Calculated properties

When gaseous SnMe3F⁺ (doublet, cation of: fluorotrimethyltin) is calculated with ωB97X-D3(BJ), the highest Hirshfeld spin population on one methyl ligand is 0.72 and the net Hirshfeld spin population at the F site is 0.03.

We ran DFT-r2SCAN on a Zn atom (bonded to 4 O; 2.91 Å from the defect) at interstitial H (charge -1; as a hydroxyl; nearest metals Zn at 2.4 Å, In at 2.7 Å, In at 2.8 Å, Zn at 2.9 Å and In at 2.9 Å) in underdense amorphous InGaZnO$_4$ of density 4.75 g/cm³ (remark: such values missed their lab check; a learned potential made the glass; metals trap two of the electrons, and in HSE06 such forms are almost never as stable as charge +1; includes a lasting rearrangement of the glass; the sign means little, as η is near 1) and found that its ⁶⁷Zn NMR quadrupolar coupling parameter C_Q is 31.4 MHz and its η$_Q$ is 0.94.

When the reactant complex (RC) for WF$_6$ + Si(NH$_2$)$_3$ → WF$_5$ + SiF(NH$_2$)$_3$ in the gas phase (doublet; second reactant: a molecular model of a K centre, which is a threefold Si with an unpaired electron; surface modeled: silicon nitride) is calculated with ωB97X-D3(BJ), the relative entropy at 298 K and 1 bar (vs. separated reactants) is -127.6 J/(mol K), the q$_{Hirshfeld}$ (first reactant fragment) is 0.02 e and the net spin population on the first reactant fragment is 0.01.

When the fifth transition state in the aqueous cleavage of the Si-N bond of Si(NH2)2F-NHSiH3 (a cluster model of silicon nitride) by H3PO4 (6 further explicit waters, etchant at 1 mol/L, associative path; at this point: H transfer) is calculated with ωB97M-V/SMD//B3LYP-D4, the Si-N Wiberg bond order (bond to the leaving group) is 0.48, the IAO charge on the central Si atom is 1.80 e and the IAO-derived partial atomic charge on the N being displaced is -0.93 e.

We ran LDA + Kubo-Greenwood on PBEsol geometries on randomly distributed B interstitials in cubic W in Im$\bar{3}$m, no. 229 (c = 3.0/100 per lattice site, no phonons, direction-averaged) (remark: not checked against measurements; spin-orbit coupling, which is left out, would probably raise it) and found that its ρ$_0$ is 16.1 μΩ·cm and its residual resistivity per unit defect concentration is 5.4 μΩ cm per % of sites.

When interstitial H at the interface between SiO$_2$ and Si$_{0.75}$Ge$_{0.25}$(110) strained to the Si lattice (0.6 Å into the Si0.75Ge0.25 from interface 2, bonded to 1 O at charge +1, bonded to 1 Si at charge -1) is calculated with TASK (remark: one site in one model; shallow levels aren't counted; its depth differs with its charge), the equilibrium charge state with E$_F$ = E$_{VBM}$ of Si$_{0.75}$Ge$_{0.25}$ is 1 e and the stable charge state at the CBM of Si$_{0.75}$Ge$_{0.25}$ is -1 e.

When a surface Si atom (bonded to Si and 4 Ti, and to Si of the adsorbate; level with the adsorbate-free surface's top heavy atom; one of 2 alike) beside reacted SiH2Cl2 (split into SiH2 (on Si and Ti) and 2 × Cl (on Ti)) on TiSi$_2$(001) (Strukturbericht C54, clean surface) (coverage 0.64 × 10¹⁴ cm⁻²) is calculated with r2SCAN ΔSCF on r2SCAN+rVV10 geometries (remark: its lab check passed, but had no case like this; the thin slab distorts; the surface is metastable, as it has a lower form; other products may be lower), the Si 2p3/2 XPS peak position on a Fermi-referenced binding-energy scale calibrated with one measured line is 99.17 eV, the Si 2p3/2 BE shift from the substrate signal is 0.19 eV, the ΔBE_initial(Si 2p3/2) vs. substrate peak is 0.22 eV and the relaxation contribution to the Si 2p3/2 chemical shift with respect to the substrate peak is -0.03 eV.

We ran PBE0-D3(BJ)//ωB97X-D3(BJ) on the gas-phase ion-pair formation e⁻ + BH2(OH) → BH(OH)⁺ + H⁻ + e⁻ (remark: not checked against measurements) and found that its thermochemical threshold at 0 K is 10.74 eV.

When Zr incorporated on the Hf sublattice (Zr$_\text{Hf}$) in monoclinic HfO$_2$ (lowest-energy configuration for each charge state) is calculated with DFT-HSE06 (remark: the supercell may bias an open shell's anisotropy; not checked against measurements), the formation energy change ΔE$_{form}$ at the VBM for defect charge -1 and a -1.5% hydrostatic change in cell volume is 75 meV, the formation energy change ΔE$_{form}$ at the VBM for defect charge -1 and a +1.5% hydrostatic change in cell volume is -56 meV, the E$_{form}$(ε$_{biax}$ = -2%) − E$_{form}$(ε$_{biax}$ = 0), (001) plane, q = -1, E$_F$ = E$_V$ is 163 meV, the E$_{form}$(ε$_{biax}$ = +2%) − E$_{form}$(ε$_{biax}$ = 0), (001) plane, q = -1, E$_F$ = E$_V$ is -136 meV, the change in defect formation energy at -1% strain under uniaxial stress along [100], charge state -1, Fermi level at the VBM is 68 meV and the change in defect formation energy at +1% strain under uniaxial stress along [100], charge state -1, Fermi level at the VBM is -67 meV.

We ran LAK + Boltzmann transport with a constant mean free path on tetragonal Hf$_2$Ni in I4/mcm, no. 140 (r2SCAN-relaxed structure) (remark: the same calculation in r2SCAN missed its lab check; a component's sign depends on the scattering that is assumed) and found that its ordinary Hall coefficient R$_0$ at 295 K in a weak field parallel to a (negative for electron-like carriers) is 6.28 ×10⁻¹⁰ m³/C, its ordinary part of the weak-field Hall coefficient at 295 K for H//c (R$_H$ < 0 if electron-like) is 10.3 ×10⁻¹⁰ m³/C and its ordinary R$_H$ at 295 K (low-field limit, directional average, negative if electron-like) is 7.61 ×10⁻¹⁰ m³/C.

When interstitial Ar in α-Al2O3 in R-3c is calculated with DD-RSH-CAM (remark: the carriers may be the host's own; a lower state may be missing; the host's gap may be too wide; this method missed its lab check), the trap level E$_t$ − E$_v$ (0/2−) is 9.01 eV and the trap depth E$_c$ − E$_t$ (0/2−) is 0.97 eV.

We ran DFT-PBEsol on the band of the bend of CH bonded to three Si (2 modes per cell) at the reacting site after the step PH3(g) → PH2* + H* (at the two atoms of one dimer (bare Si and bare C)) on clean Si(001)-2×1 (2.4 nm² cell) (remark: not checked against measurements; the product may have lower forms; rough, from few k-points) and found that its integrated IR absorption intensity per cell, summed over both in-plane polarisations is 67 km/mol.

We ran r2SCAN+rVV10 on acetone adsorbed on amorphous SiO2 with 4.1 OH per nm² (molecular adsorption, coverage 0.69 nm⁻²) (remark: this method missed its lab check; one small patch, and a learned potential made the glass; the surface is metastable, as it has a lower form; at best metastable, as a reacted form is lower in r2SCAN+rVV10) and found that its binding energy to the surface (negative if bound) is -1.17 eV.

When Zr on Mo's site beside a vacancy of Te in free-standing monolayer 2H-MoTe2 is calculated with rev-vdW-DF2 (remark: such values missed their lab check), the trap level E$_t$ − E$_v$ (−/2−) is 1.04 eV, the trap depth E$_c$ − E$_t$ (−/2−) is 0.07 eV and the (-1/-2) transition level referenced to vacuum is -4.04 eV.

When perovskite SrTiO3 ((111) film clamped to the lattice of LaNiO3, space group C2/m, pseudocubic axes a ≤ b ≤ c, single domain at 0 K and fixed strain) is calculated with DFT-PBEsol (remark: the same calculation in r2SCAN+rVV10 missed its lab check; a very soft mode makes the permittivity uncertain normal to the film; functionals disagree over twofold along one direction; omits the quantum motion that keeps real SrTiO3 non-polar), the orientationally averaged static dielectric constant is 373, the through-thickness static relative permittivity is 600, the static dielectric constant along a is 372, the ε$_b$(0) is 373 and the static dielectric constant along c is 373.

We ran optB88-vdW//rev-vdW-DF2 on Al(CH$_3$)$_3$/Mo(321) (remark: the same calculation in rev-vdW-DF2 missed its lab check; some starts fell apart, so it may be short-lived) and found that its ΔE$_{ads}$ (negative for stable adsorption) is -2.37 eV and its formation energy relative to Al(s), CH$_4$(g) and H$_2$(g) is -0.55 eV.

When the second transition state in the aqueous cleavage of the Si-C bond of Si(OH)3-CH2SiH3 (a cluster model of SiC or SiCO) by HF2⁻ (2 further explicit waters, etchant at 1 mol/L, associative path; at this point: Si-C breaks and H transfer) is calculated with ωB97M-V/SMD//B3LYP-D4, the Si-C Wiberg bond order (bond to the leaving group) is 0.13, the IAO charge on the central Si atom is 1.96 e and the IAO-derived partial atomic charge on the C being displaced is -1.23 e.

When the band of the rock of NH2 bonded to Al (mixed with the wag of NH2 bonded to Al; the lower in wavenumber of 2 such; 4 modes per cell) at the reacting site after the step N-H* + HfCl4 → N-HfCl3* + HCl on AlN(10-10), with one NH2 on each top Al and one H on each top N (0.9 nm² cell) is calculated with DFT-PBEsol (remark: not checked against measurements; the product may have lower forms; less sure, as it couples to atoms that were held), the I$_{IR}$ per cell (E ⊥ surface) is 2.9 km/mol.

When a Cl atom (bonded to Hf, and to Ta of the surface; one of 4 alike) of intact adsorbed HfCl4 on structurally distorted (100)-oriented cubic TaN with a bare surface (coverage 0.65 × 10¹⁴ cm⁻²) is calculated with PBEsol ΔSCF on r2SCAN+rVV10 geometries (remark: not checked against measurements; the thin slab distorts; the surface is metastable, as it has a lower form; the slab is probably too thin, so it may be 0.4 eV off), the Cl 2p3/2 binding energy shift relative to Cl bonded to Hf in gas-phase HfCl$_4$ (work function of the adsorbate-free surface added) is -2.81 eV.

When the reaction Ta(CH3CH(CH2)CH3)(CH3)3Cl* → Ta(CH3C(CH2)CH3)(CH3)3Cl* + H* on Al-terminated Al3Ta(110) is calculated with harmonic transition-state theory on r2SCAN+rVV10//rev-vdW-DF2 (remark: the same calculation in rev-vdW-DF2 missed its lab check on barriers; further bonds break past the saddle), the log10(k$_f$/s⁻¹) at 200 °C is 3.1, the log10(k$_f$/s⁻¹) at 300 °C is 4.9, the log10(k$_f$/s⁻¹) at 400 °C is 6.2 and the log10 of the reverse rate coefficient in s⁻¹ per surface site at 300 °C, for unit coverages of the reacting species is 10.4.

When MoCl5 adsorbed on a full inhibitor layer of 3-hexyne (bound by hexyne → C6H9* + ½ H2; 2.8 per nm²), less one molecule per cell, on bare TiN(100) (1.78 nm² cell, gas at 10 Pa) is calculated with transition-state theory on r2SCAN+rVV10 (remark: not checked against measurements; its electronic state is in doubt; with estimated vibrations), the log10 θ$_{eq}$ of the intact molecule at 400 °C, neglecting reactions is 0.0.

We ran DFT-r2SCAN on InGaZnO4 (R3m) with Hf on 4% of the Ga sites (4.9×10²⁰ cm⁻³) (crystal with Ga and Zn in separate layers, periodic array of neutral dopants, at the undoped r2SCAN lattice, no spin-orbit coupling) (remark: not checked against measurements) and found that its penetration of the Fermi level into the conduction band of the impurity-free host with as many electrons in a uniform positive background is 0.789 eV.

When the gas-phase reaction Zr(OiPr)4 + H2O → Zr(OH)(OiPr)3 + iPrOH is calculated with ωB97M-V//PBE0-D3(BJ) (remark: not checked against measurements; the saddle lies below the separated products; the reactants first form a complex; the barrier from the reactants' complex may be much higher), the single-step enthalpy barrier at 298 K from separated reactants is -14.9 kJ mol⁻¹, the one-step Gibbs free energy barrier at 298 K and 1 bar relative to the separated reactants is 43 kJ mol⁻¹, the one-step Gibbs free energy barrier at 500 K and 1 bar relative to the separated reactants is 83 kJ mol⁻¹ and the one-step Gibbs free energy barrier at 700 K and 1 bar relative to the separated reactants is 122 kJ mol⁻¹.

We ran DFT-r2SCAN on H in an interstitial position (H$_\text{i}$) in zinc-blende BAs (lowest-energy configuration for each charge state) (remark: not checked against measurements) and found that its acceptor ionization energy (0/−) is 0.75 eV, its pressure coefficient of the energy separation from the VBM up to the (0/-1) level is -13 meV/GPa and its pressure coefficient of the energy separation from the (0/-1) level up to the CBM is 6 meV/GPa.

When Cr incorporated on the In sublattice (Cr$_\text{In}$) in bixbyite In$_2$O$_3$ in Ia$\bar{3}$, no. 206 (charge +1, spin 1, on the In site with 6 O at a mean 2.19 Å, about C2 symmetry, nucleus: In with 6 O at 2.12 to 2.32 Å, 3.82 Å from the atom with the most spin, mean of 2 alike) is calculated with PBEsol on HSE06 geometries, the indium-115 quadrupole coupling constant eQV_zz/h is 204 MHz and the spin density integrated over the atom's Voronoi cell is 0.002 electrons.

When the aqueous cleavage of the Si-N bond of Si(NHSiH3)2F-NHSiH3 (a cluster model of silicon nitride) by HF2⁻ (3 further explicit waters, etchant at 1 mol/L, associative path) is calculated with DLPNO-CCSD(T)/CBS//B3LYP-D4 plus ωB97M-V/SMD solvation (remark: this method missed its lab check; ωB97M-V's Si-N barriers are far below those from measured etch rates), the maximum Gibbs energy rise from the reactants or any minimum to a later transition state at 25 °C is 44.0 kJ mol⁻¹ and the per-bond log10 TST rate (rate in s⁻¹) for 1 M etchant at T = 25 °C is 5.1.

We ran r2SCAN molecular dynamics on the recoil ejection of Si from the surface of clean Si$_{0.5}$Ge$_{0.5}$(100) p(2x2) slab with tilted dimers (kick 50° from the outward normal at a random open azimuth to the Si atom, which has 3 Si-Ge bonds to the surface and lies 0.88 Å below the highest atom, 1.22 nm² cell at 0 K, one trajectory after a recoil of 7.029 eV) and found that its change in potential energy ΔU at t = 12.16 fs is 1.60 eV, its change in potential energy ΔU at t = 22.95 fs is 2.24 eV, its change in potential energy ΔU at t = 34.53 fs is 3.06 eV, its change in potential energy ΔU at t = 47.98 fs is 4.34 eV, its change in potential energy ΔU at t = 64.67 fs is 5.18 eV and its change in potential energy ΔU at t = 87.41 fs is 5.46 eV.

We ran r2SCAN-D4//ωB97X-D3(BJ) on the gas-phase ion-pair formation e⁻ + Co(CO)2(NO)(OH2) → Co(CO)2(OH2)⁺ + NO⁻ + e⁻ (remark: not checked against measurements) and found that its thermochemical threshold at 0 K is 8.69 eV.

When an O atom (bonded to 2 In, 1 Ga and 1 Zn; 3.49 Å from the defect) at an O vacancy holding two H (charge +2; as one H on metal and a hydroxyl; the missing O was bonded to 3 In; nearest metals In at 1.8 Å, In at 2.5 Å, In at 2.7 Å, Zn at 3.3 Å and In at 3.5 Å) in a-In–Ga–Zn–O with cation ratio In:Ga:Zn = 3:1:1 is calculated with LAK on r2SCAN geometries (remark: such values missed their lab check; a learned potential made the glass; the sign means little, as η is near 1), the oxygen-17 quadrupolar coupling C_Q is 2.32 MHz.

When a SrTiO$_3$-based perovskite alloy with 1 La on the Sr sublattice and 1 Al on the Ti sublattice per 4 formula units (lowest arrangement found, (111) film at 0% biaxial strain, space group P1, pseudocubic axes a ≤ b ≤ c) is calculated with DFT-PBEsol (remark: not checked against measurements; functionals disagree on how polar it is; for one orientation of the dopants; the cell is polar, so this may be a frozen ferroelectric's response; omits the quantum motion that keeps real SrTiO3 non-polar; includes local shifts around the defects), the formal-charge ionic polarization is 3.9 μC cm⁻².

We ran r2SCAN+rVV10 on K single atom on pristine InSe monolayer, free-standing (adsorbed state, relaxed) (remark: the spin state depends on the k-mesh) and found that its Hirshfeld spin moment of K is 0.01 Bohr magnetons and its net spin moment is 1 Bohr magnetons.

When orthorhombic Pca2_1 HfO$_2$:Al (6.25% of cation sites) with compensating vacancies on 1.56% and additional uncompensated vacancies on 1.56% of the O sites (zero external stress, random alloy modelled by one Hf$_{30}$Al$_2$O$_{62}$ SQS) is calculated with DFT-HSE06 (remark: not checked against measurements), the cell length a is 5.231 Å, the b-axis length is 5.008 Å and the lattice parameter c is 5.038 Å.